Simulation summary

| Compound | Space group | Case | Method | Remark | Result |
|---|---|---|---|---|---|
| BaTiO3 | P4mm | cleavage on the (001) plane, tetragonal perovskite structure, cut between atomic planes 1.97 Å apart, with O outermost on one side and Ba on the other | DFT (r2SCAN) | in r2SCAN the structure is unstable, or nearly so, even before it's strained | traction at a rigid opening displacement of 1.4 Å 9.60 GPa; traction at a rigid opening displacement of 1.9 Å 6.58 GPa; traction at a rigid opening displacement of 2.6 Å 4.16 GPa; traction at a rigid opening displacement of 3.6 Å 1.92 GPa |
| orthorhombic NiSi | Pnma | cleavage fracture on (110) planes, MnP type, b < a < c, corrugated cleavage with the two halves interlocking by 0.40 Å, Si-terminated on both sides | DFT (r2SCAN) | this cut was chosen for its relaxed work, and a flat one may break fewer bonds | traction at a rigid opening displacement of 0.15 Å 16.2 GPa; traction at a rigid opening displacement of 0.3 Å 24.5 GPa; traction at a rigid opening displacement of 0.45 Å 28.0 GPa; traction at a rigid opening displacement of 0.6 Å 28.8 GPa; traction at a rigid opening displacement of 0.8 Å 27.7 GPa; traction at a rigid opening displacement of 1.05 Å 24.3 GPa |
| cubic Mo | Im-3m | cleavage fracture on a (100) plane decorated with S_Mo substitutional defects, 2.52 S atoms/nm² (1 per 4 primitive surface cells), charge-neutral supercell, cleaved between atomic layers 1.58 Å apart | DFT (r2SCAN) | r2SCAN probably overstates the clean faces' magnetism | traction at a rigid opening displacement of 2.2 Å 10.3 GPa |
| hexagonal Sc | P63/mmc | cleavage fracture on (01-12) planes, interlayer spacing 1.29 Å at the cleavage plane | DFT (r2SCAN) | a lower, probably false magnetic state was set aside | traction at a rigid opening displacement of 0.15 Å 4.41 GPa; traction at a rigid opening displacement of 0.3 Å 7.41 GPa; traction at a rigid opening displacement of 0.45 Å 9.26 GPa; traction at a rigid opening displacement of 0.6 Å 10.4 GPa; traction at a rigid opening displacement of 0.8 Å 11.2 GPa; traction at a rigid opening displacement of 1.01 Å 11.5 GPa |
| trigonal O2Si | P3121 | cleavage fracture on (11-20) planes, alpha-quartz phase, O termination on both faces, corrugated cut with an interlock depth of 1.05 Å | DFT (r2SCAN) | - | traction at a rigid opening displacement of 0.15 Å 31.0 GPa; traction at a rigid opening displacement of 0.3 Å 47.0 GPa; traction at a rigid opening displacement of 0.45 Å 53.8 GPa; traction at a rigid opening displacement of 0.56 Å 55.0 GPa; traction at a rigid opening displacement of 0.6 Å 54.9 GPa; traction at a rigid opening displacement of 0.8 Å 51.1 GPa |
| cubic CoSi2 | Fm-3m | cleavage fracture on a (111) plane decorated with Ru_Co substitutional defects, fluorite-type structure, 2.05 Ru per nm² (1 per 4 primitive surface cells), charge-neutral cell, cleaved between atomic planes 1.53 Å apart, Si-terminated on both sides | DFT (r2SCAN) | - | traction at a rigid opening displacement of 0.25 Å 26.5 GPa; traction at a rigid opening displacement of 0.41 Å 29.5 GPa; traction at a rigid opening displacement of 0.45 Å 29.4 GPa; traction at a rigid opening displacement of 0.65 Å 26.5 GPa; traction at a rigid opening displacement of 0.9 Å 20.5 GPa; traction at a rigid opening displacement of 1.4 Å 8.68 GPa |
| hexagonal Y | P63/mmc | cleavage fracture on (01-12) planes, interlayer spacing 1.42 Å at the cleavage plane | DFT (r2SCAN) | a lower, probably false magnetic state was set aside | traction at a rigid opening displacement of 0.15 Å 3.20 GPa; traction at a rigid opening displacement of 0.3 Å 5.57 GPa; traction at a rigid opening displacement of 0.45 Å 7.17 GPa; traction at a rigid opening displacement of 0.6 Å 8.13 GPa; traction at a rigid opening displacement of 0.8 Å 8.73 GPa; traction at a rigid opening displacement of 1 Å 8.89 GPa |
| hexagonal NTa | P-6m2 | cleavage fracture on a (10-10) plane decorated with C_N substitutional defects, WC-type lattice, C density 2.95 nm⁻² or 1 in 4 primitive plane cells, charge-neutral cell, cut between atomic layers 1.70 Å apart, exposing N on one side and Ta on the other | DFT (r2SCAN) | r2SCAN probably overstates the clean faces' magnetism; the guest affects this cut only indirectly | traction at a rigid opening displacement of 2.2 Å 4.02 GPa |
| Co | P63/mmc | cleavage on the (01-12) plane, cut between atomic planes 0.97 Å apart | DFT (PBEsol) | - | traction at a rigid opening displacement of 1.4 Å 23.2 GPa; traction at a rigid opening displacement of 1.9 Å 13.8 GPa; traction at a rigid opening displacement of 2.6 Å 5.83 GPa; traction at a rigid opening displacement of 3.6 Å 1.22 GPa |
| cubic InSb | F-43m | cleavage fracture on (111) planes, complementary In- and Sb-terminated surfaces, initial interplanar distance 2.84 Å at the cleavage plane | DFT (r2SCAN) | - | traction at a rigid opening displacement of 0.15 Å 5.06 GPa; traction at a rigid opening displacement of 0.3 Å 7.84 GPa; traction at a rigid opening displacement of 0.45 Å 9.21 GPa; traction at a rigid opening displacement of 0.6 Å 9.69 GPa; traction at a rigid opening displacement of 0.64 Å 9.71 GPa; traction at a rigid opening displacement of 0.8 Å 9.48 GPa |
| tetragonal MoSi2 | I4/mmm | cleavage fracture on a (001) plane decorated with Ru_Mo substitutional defects, C11b structure, Ru sheet of 2.44 nm⁻² or 1 per 4 primitive surface cells, uncharged cell, fracture plane between atomic layers spaced 1.33 Å, Si outermost on each face | DFT (r2SCAN) | - | traction at a rigid opening displacement of 2.2 Å 4.42 GPa |